Computed values

EuPb3 (space group P4/mmm) by DFT-PBEsol -> DOS near E_F (about ±0.4 eV) 1.055 states/eV per atom, largest on-site spin moment 6.565 μ_B
ordered Zr0.125Ti0.875Si (space group Pmmm) by DFT (LDA) -> DOS near E_F (about ±0.4 eV) 0.581 states/eV per atom